DFT results

According to rev-vdW-DF2, the band of the antisymmetric C-H stretch of CH3 bonded to C (2 modes per cell) at the reacting site before the step O-H* + O-Ru(EtCp)* → (O)2Ru* + EtCpH (earlier: Ru(EtCp)(dmpd) binds at O-H and loses dmpd as Hdmpd; dmpd = 2,4-dimethylpentadienyl) on amorphous SiO2 with 4.1 OH per nm² (1.5 nm² cell) (remark: such values missed their lab check in r2SCAN+rVV10; one small patch, and a learned potential made the glass) has an intensity-weighted mean harmonic frequency of 3010 cm⁻¹. According to PBEsol, the band of the antisymmetric deformation of CH3 bonded to N (the higher in wavenumber of 2 such; 2 modes per cell) at the reacting site before the step NMe2* + H* → HNMe2 (earlier: HNMe2 dissociates at a bond to H) on pristine Mo(110) (1.1 nm² supercell) (remark: such values missed their lab check in r2SCAN+rVV10) has an intensity-weighted mean harmonic frequency of 1408 cm⁻¹. At the PBEsol level, the band of the antisymmetric Si-C stretch of CH3 bonded to Si (mixed with the rock of CH3 bonded to Si; 2 modes per cell) at the reacting site after the step O-H* + SiMe3(NMe2) → O-SiMe3* + HNMe2 on amorphous InGaZnO4 slab bearing 6.9 OH per square nanometer of surface (1.2 nm² supercell) (remark: such values missed their lab check in r2SCAN+rVV10; one small patch, and a learned potential made the glass; the product may have lower forms) shows an intensity-weighted mean harmonic frequency of 657 cm⁻¹. At the r²SCAN level, C on Si's site next to C on Si's site in 3C-SiC [F-43m] (3C polytype, charge +1, Cs symmetry, local vibrational mode: the 2nd highest of 5) (remark: may lie within the host's longitudinal optical band) shows a vibrational frequency in the harmonic approximation of 984 cm⁻¹. According to RPBE at r2SCAN's lattice, the (N_{O} + Hf_{Al}) complex in rhombohedral perovskite LaAlO3 (charge +2, C1 symmetry, local vibrational mode: the only one found about its light atoms) (remark: its lab check passed, but had no case like this) has a vibrational frequency in the harmonic approximation of 885 cm⁻¹. At the rev-vdW-DF2 level, the band of the Si-N stretch of NH2 bonded to Hf and Si (4 modes per cell) at the reacting site before the step N-HfCl(NH2)2* + NH3 → N-Hf(NH2)3* + HCl (earlier: HfCl4 binds at N-H and loses Cl as HCl, then NH3 replaces the grafted group's Cl with NH2, releasing HCl (twice)) on (0001)-oriented β-Si3N4 with 6.0 NH2 and 6.0 NH surface species per nm² (1.5 nm² supercell) (remark: such values missed their lab check in r2SCAN+rVV10; less sure, as it couples to atoms that were held) shows an intensity-weighted mean harmonic frequency of 783 cm⁻¹. At the PBEsol level, the band of the umbrella of CH3 bonded to N (2 modes per cell) at the reacting site before the step SiMe3* → SiMe2* + Me* (earlier: SiMe3(NMe2) dissociates at its bond to NMe2) on pristine Ru(0001) (1.0 nm² supercell) (remark: such values missed their lab check in r2SCAN+rVV10) shows an intensity-weighted mean harmonic frequency of 1388 cm⁻¹.